Simulation summary

Within HSE03, a sheet of MgNiClBr3 is found to have an ionization potential (IP) of 7.35 eV.
A sheet of TiSe2 (+3% biaxial strain in its plane) was studied in r2SCAN, where its ionization potential (IP) equals 5.60 eV.
A sheet of BiGaSe2Te was studied in PBEsol (remark: doubtful), where its ionization potential (IP) equals 5.64 eV.
Within r2SCAN, a nanosheet of molybdenum selenide MoSe$_{2}$ (in-plane strain: +0.75%, biaxial) is found to have an ionization potential (IP) of 5.61 eV.
A nanosheet of SnGeBi$_{4}$Te$_{8}$ was studied in rSCAN (remark: doubtful), where its ionization potential (IP) equals 5.41 eV.
A nanosheet of Sb$_{2}$Te$_{3}$ (ε$_{xx}$ = +1.6%, other strain components zero, x ∥ shortest lattice vector) was studied in LDA, where its ionization potential (IP) equals 5.14 eV.
A sheet of HfZrSe4 (-1.5% uniaxial strain along a shortest lattice vector) was studied in HSE06, where its ionization potential (IP) equals 5.87 eV.
A sheet of WMoSe4 was studied in HSEsol, where its ionization potential (IP) equals 5.68 eV.